First-principles data

According to HSE06, Zn3CdIn2P2N8 (P1) has a calculated band-gap energy of 2.40 eV.
At the PBEsol level, FrAlO2 (No. 227) shows an atomic volume of 17.1 Å3/atom.
At the PBEsol level, TaRuAl (Imma) shows an enthalpy of formation of -0.34 eV per atom.
At the r2SCAN level, LaGa2 (No. 141) shows a ρλ figure of merit for c-axis transport of 16.98 10⁻¹⁶ Ω m².
According to r2SCAN, Pd2Cl5F3 (No. 8) has a d_min(Pd–first shell) of 1.868 Å and a d_max from Pd to its first coordination shell of 2.454 Å.
As measured, V2S3 (phase not stated) has a density of 4.7 g/cm³ (288 to 298 K). At the r2SCAN level, V2S3 (No. 167) shows a D_calc of 4.230 g cm⁻³, a mean NN distance of 2.332 Å, a lattice parameter along the a axis of 5.686 Å, a unit-cell parameter c of 16.66 Å and an average distance from the S site to its 4 nearest neighbors of 2.356 Å.
According to PBEsol, Hf2ZrGa3 (No. 65) ((001)-plane biaxial strain: +1.5%) (remark: without LO-TO splitting) has a highest optical phonon frequency at Γ of 218 cm^-1.
According to SCAN, Li2TiCrS4 (No. 10) (remark: doubtful: it includes the strain energy of another functional's geometry) has an enthalpy of formation of -1.48 eV per atom.
According to r2SCAN-L, Ga4C3 (R-3m) has a calculated minimum vertical band gap of 1.175 eV.
According to r2SCAN, InAl4P5 (No. 160) (pressurized to 3 GPa) (remark: without LO-TO splitting) has a highest optical phonon frequency at Γ of 493 cm^-1.
According to LDA, W3Nb (Pm-3n) has an atomic volume of 16.2 Å3/atom.
At the HSE06 level, IrSb (P63/mmc) (+3.6% uniaxial strain along [1-100], other dimensions held) (remark: without LO-TO splitting) shows a highest optical phonon frequency at Γ of 181 cm^-1.
According to PET-OMat-S (machine-learned potential), Sc2Ni2Pb (Immm) has a bulk modulus B of 94 GPa.
According to r2SCAN, CaMg2Se3 (P-3m1) (on the lattice of CaMg2S3) has a mean NN distance of 2.654 Å and an average distance from the Se site to its 6 nearest neighbors of 2.685 Å.
At the HISS level, Cs4CuAu2Ag (No. 25) shows a density of states N(E) averaged over approximately EF ± 0.4 eV of 0.215 states/eV per atom and an energy of mixing ΔE_mix (reference states: Cs4Au3Ag and Cs4Cu3Ag, both in space group Pmm2) of -12.06 meV per atom.
At the r2SCAN level, Ta4CN3 (No. 10) shows an electron-phonon coupling constant λ of 0.413 and an electron mean free path λ (300 K) of 6.312 nm.
At the r2SCAN level, V3Ta2MoC6 (P4mm) shows a D_calc of 9.404 g cm⁻³, a mean NN distance of 2.074 Å, a lattice parameter along the a axis of 3.050 Å, a unit-cell parameter c of 12.96 Å and an average distance from the Mo site to its 6 nearest neighbors of 2.174 Å.
According to PBEsol, Ba2RhNbO6 (No. 225) (remark: without LO-TO splitting) has a highest optical phonon frequency at Γ of 772 cm^-1.
According to PET-OMAD-S (machine-learned potential), Si2GeC (No. 115) has an atomic volume of 15.0 Å3/atom.
According to B3PW91, Ga2Sb2Te5Se (No. 8) has a calculated minimum vertical band gap of 1.479 eV.
According to PBEsol, YWO4 (No. 65) ((001)-plane biaxial strain: -1%) has a frequency of the lowest Γ-point optical mode (negative values denote imaginary frequencies) of -31.74 cm^-1.
According to MS-B86bl, BaSrTe2 (No. 123) has an atomic volume of 42.1 Å3/atom.
According to PBEsol, ZnSe (pressurized to 0.5 GPa) has a birefringence Δn (ne − no) of 0.000.
At the r2SCAN level, MgPbBeSnTe4 (P2/m) shows an average distance from the Be site to its 6 nearest neighbors of 2.817 Å.